Crystal	Method	Remark	Computed Tauc gap [eV]
melt-quenched amorphous Ge₀.₄₂Te₀.₂₉Se₀.₂₂As₀.₀₇	r2SCAN with HSE06's shift	a learned potential made the glass; this method failed a lab check: Tauc gap, between like materials	0.583